First-principles data

Compound, Space group, Functional, Remark, Conduction-band effective mass [m_0]
triclinic InLiNa2Br2Cl4, P1, r²SCAN, -, 0.82
CaCdO2, R-3m, HLE16, -, 0.41
monoclinic Al2GaIn2N5, Cm, PBEsol, -, 0.16
monoclinic Sc4Te5Se, C2, PBEsol, doubtful: the gap is so narrow that the bands may be inverted, 0.64
CaMgSe2, R3m, LDA, -, 0.73
rhombohedral Mg3Cd2S3Se2, R3m, mBJ, -, 0.27
monoclinic barium thiosilicate (Ba2SiS4), P21/m, AM05, -, 1.06
monoclinic silver dithionate (AgSO3), P21/m, r²SCAN, -, 1.11